Calculated properties

HSE06 on r2SCAN geometries run on Ge [Fd-3m], B on Ge's site at the 90° Shockley partial, Burgers vector 1/6⟨112⟩, line along ⟨110⟩, glide plane (111), core structure: glide set, with the single-period reconstruction, one defect per 16.1 Å of line (remark: the same calculation in r2SCAN missed its lab check in Si; an electronic state is unsure) finished: E_b to the dislocation (E_b > 0 attractive), E_F − E_VBM = 0.04 eV = 0.41 eV, E_b to the dislocation (E_b > 0 attractive), E_F − E_VBM = 0.61 eV = 0.41 eV
r2SCAN ΔSCF on r2SCAN+rVV10 geometries run on (101) face of alpha-cristobalite SiO2 carrying 4.9 hydroxyls per square nanometre as single silanols, C atom (in a molecule with no bond to the surface; bonded to 2 H, C and As; one of 3 alike) of intact adsorbed AsEt3, adsorbed at a surface density of 0.61 × 10¹⁴ per cm² (remark: its lab check passed, but had no case like this) finished: E_B(C 1s) (adsorbate-free surface E_vac = 0, calibrated to one experimental line) = 289.97 eV